DFT results

We ran r²SCAN on ordered CdS₀.₃₇₅Se₀.₅Te₀.₁₂₅ (No. 123) and found that its formation energy per atom is -0.61 eV per atom.
When Al₄CoNiPt₂ (No. 99) is calculated with HSE, the formation energy per atom is -0.83 eV per atom.
We ran GGA-PBEsol on Fe₂Ni₂Pt₃ (No. 8) and found that its formation energy per atom is -0.10 eV per atom.
When Bi₂CeNi₂Sc (No. 115) is calculated with PET-OMat-S (machine-learned potential), the formation energy per atom is -0.56 eV per atom.
When AuC₂Cr₄Ge (No. 187) is calculated with SevenNet-0 (machine-learned potential), the formation energy per atom is -0.18 eV per atom.
We ran r²SCAN on Ru4Ni5Pt (Amm2) and found that its formation energy per atom is 0.13 eV per atom.
We ran GGA-PBEsol on HfHgNi₄ (No. 216) and found that its formation energy per atom is -0.38 eV per atom.
When Pb2HgSeTe2 (Imm2) is calculated with AM05 (remark: doubtful: it includes the strain energy of another functional's geometry), the formation energy per atom is -0.26 eV per atom.
When HfMn₂O₉Sr₃ (No. 164) is calculated with r²SCAN, the formation energy per atom is -3.01 eV per atom.
When BaCu₂S₄ (No. 88) is calculated with MACE-MPA-0 (machine-learned potential), the formation energy per atom is -0.61 eV per atom.
When Y2Ni3TlGe4 (P-4m2) is calculated with GGA-PBEsol, the formation energy per atom is -0.55 eV per atom.
We ran GGA-PBEsol on S₃SnSr₂ (No. 12) and found that its formation energy per atom is -1.59 eV per atom.